HSE06 predicts that interstitial C near the nitrided SiO2/4H-SiC(11-20) interface (interface 2, 5.3 Å inside the a-SiO2, the +2 charge state binding to 1 O and 1 Si, the -1 state to 1 O and 2 Si) (remark: one site in one model; one charge is only metastable; includes a wider rearrangement of the stack; this method missed its lab check) has a 0/-1 trap level above the valence band edge of amorphous SiO2 of 6.00 eV and a thermodynamic transition level (0/-1), energy below the conduction band minimum of amorphous SiO2 of 1.47 eV.
HSE06 gives an O vacancy near the amorphous SiO2/β-Ga2O3(010) interface (interface 1, depth 3.1 Å into a-SiO2, 2 silicon neighbors) (remark: one site in one model; a metastable level; a nearby site is lower; a lower state of another sort isn't counted; this method missed its lab check) a +1/0 trap level above the valence band edge of amorphous SiO2 of 1.53 eV and a thermodynamic transition level (+1/0), energy below the conduction band minimum of amorphous SiO2 of 5.94 eV.
HSE06 gives V_O defect in the interface region of SiO2 on Ge(001) (interface 2, depth 2.8 Å into a-SiO2, 2 silicon neighbors) (remark: one site in one model; one charge is only metastable; not converged with the cell's size; this method missed its lab check) a +2/0 trap level above the valence band edge of amorphous SiO2 of 2.64 eV and a thermodynamic transition level (+2/0), energy below the conduction band minimum of amorphous SiO2 of 4.83 eV.